With r²SCAN, we obtain for CaCo$_2$Si$_2$ in I4/mmm, tetragonal a density of 4.81 g/cm³, an energy above competing phases of -48 meV/atom, a cohesive energy of 4.72 eV/atom and a states at Fermi level of 0.32 per eV per atom.
Calculations on AuCd$_2$Zn in Fm$\bar{3}$m, cubic with r²SCAN yield a density of 10.98 g/cm³, an energy above competing phases of 136 meV/atom, a cohesive energy of 1.79 eV/atom and a states at Fermi level of 0.25 per eV per atom.
Calculations on ordered Hg$_{0.25}$Zn$_{0.75}$ in Pnma, orthorhombic with r²SCAN yield a density of 9.50 g/cm³, a cohesive energy of 1.12 eV/atom and a states at Fermi level of 0.234 per eV per atom.
With r²SCAN, we obtain for SrTaNbO$_4$ in Pmc2$_1$, orthorhombic a density of 7.52 g/cm³, an energy above competing phases of 77 meV/atom and a cohesive energy of 6.77 eV/atom.